Calculated properties

Ag4Cl2IBr [Aem2]
functional: r2SCAN0
remark: doubtful: it includes the strain energy of another functional's geometry
total energy with respect to the I-4-ordered phase: 0.887 meV atom⁻¹

Hf3TiC2S2 [P-6m2]
functional: SCAN
DOS near E_F (about ±0.4 eV): 0.230 states/eV per atom

MgHg3S4 (magnesium mercury sulfide) [P-43m]
functional: BLYP
ν_H: 0.330
polycrystalline longitudinal sound velocity: 3.396 km/s
speed of sound (shear waves, polycrystal): 1.709 km/s
Debye temperature from elastic constants: 189.1 K

Mg-Ni-Au-Zn compound Mg2NiAu3Zn10 [Cm]
functional: HSE06
computed E_gap: 0.00 eV

W-Co-Ga compound WCo4Ga3 [P4/mmm]
functional: optB88-vdW
DOS near E_F (about ±0.2 eV): 0.610 states/eV per atom

MgTlAlTe4 (magnesium thallium aluminum telluride) [I-4]
functional: LDA
remark: without LO-TO splitting
highest phonon wavenumber at q = 0 (without LO–TO splitting): 328 cm^-1

K2BaIrO5 (potassium barium iridium oxide) [Immm], at p = 8 GPa
functional: PBEsol
DOS near E_F (about ±0.2 eV): 0.580 states/eV per atom

NiSiP2 [P-4m2], biaxial ε_∥ = -1%, (001) plane
functional: PBEsol+DMFT
largest paramagnetic-state d-shell local moment at long times: 0.073 μB
highest instantaneous on-site magnetic moment of the d electrons: 1.014 μB
quasiparticle mass renormalisation: 1.223

Co-Pt-Ni compound CoPt2Ni9 [P4/mmm], -1.6% uniaxial strain parallel to [100]
functional: EAM (force field)
strain energy: 1.032 meV atom⁻¹
uniaxial stress (+ tensile, − compressive): -1.777 GPa

Lu2InSi2 (lutetium indium silicide) [Immm]
functional: HSEsol+SOC
computed E_gap: 0.00 eV

Ni-Au-Cu-Bi compound Ni3AuCu2Bi2 [Amm2], with the lattice vectors of Ni3AuCu2Sn2
functional: PBEsol
DOS near E_F (about ±0.2 eV): 0.506 states/eV per atom

Pb2SeS3 [Pmc2_1]
functional: PET-OMat-S (machine-learned potential)
atomic volume: 25.1 A^3/atom

V-Ag compound VAg4 [C2/m]
functional: HSE12s
magnetization M: 0.00 μB per atom

Sc5SnSe4 (scandium tin selenide) [I4/m]
functional: OFR2
DOS near E_F (about ±0.2 eV): 0.520 states/eV per atom

CaPbHfNbO6 [P4/nmm]
functional: PBEsol
atomic volume: 13.2 A^3/atom

In6WO12 [R-3], +3.6% uniaxial strain along [0001]
functional: r2SCAN
computed direct band gap: 2.603 eV

MgYRh2Si2 (magnesium yttrium rhodium silicide) [P-3m1]
functional: MS0
computed E_gap: 0.00 eV

CaHF [P4222]
functional: DSH
computed E_gap: 6.23 eV

Ti-Ni compound TiNi7 [P-6m2]
functional: r2SCAN
enthalpy of formation: -0.15 eV per atom

Fe-Co-Ni compound FeCoNi4 [Pmmm]
functional: SCAN+rVV10
DOS near E_F (about ±0.2 eV): 0.699 states/eV per atom
degree of spin polarisation around E_F: -60.78 %
highest spin moment of any atom: 2.955 μB

La-Pt-Cu-Pd compound La4PtCu2Pd [Pmm2]
functional: r2SCAN
DOS near E_F (about ±0.2 eV): 0.903 states/eV per atom

SnPb5S6 [P2/m]
functional: r2SCAN
computed E_gap: 0.31 eV

Sr3PbO4 (strontium lead oxide) [Pm-3m]
functional: TM
m_h* (harmonic average over directions): 0.166 m₀

C6H3F3 [C2/c], at p = 2 GPa
functional: HSE06+BSE
binding energy E_b of the lowest-energy direct exciton: 2.357 eV
lowest bright exciton energy: 3.969 eV
n(589 nm) with excitonic effects: 1.789

BTe3O3F15 [P6_3/m]
functional: GW (G0W0 from r2SCAN)
computed E_gap: 9.08 eV

Ba-Sn compound BaSn [P6_3/mmc]
functional: optPBE-vdW
remark: doubtful
DOS near E_F (about ±0.2 eV): 1.188 states/eV per atom
average v_F: 3.679 10⁵ m/s

CdSc2SnO6 [R3]
functional: r2SCAN
optical transition energy (median): 8.306 eV

C6N4 [P2_1/c]
functional: r2SCAN+D3(BJ)
remark: doubtful
m_h* (harmonic average over directions): 2.026 m₀

AlInS3 (aluminum indium sulfide) [R3m]
functional: r2SCAN
electron effective mass m*: 0.26 m₀

Lu3CuO6 [P-1], -3% uniaxial strain along [010]
functional: r2SCAN
electron effective mass m*: 1.63 m₀

WNi4Pd2Zn [P-4m2]
functional: MACE-MPA-0 (machine-learned potential)
arithmetic mean of the Voigt and Reuss shear moduli: 78.85 GPa
VRH Young's modulus: 206.4 GPa
single-crystal elastic constant C11: 266.3 GPa
single-crystal elastic constant C12: 157.7 GPa
single-crystal elastic constant C13: 137.5 GPa
single-crystal elastic constant C33: 229.2 GPa

Ti-Ni-Al compound TiNiAl6 [C2]
functional: MEAM (force field)
Debye temperature from elastic constants: 462.0 K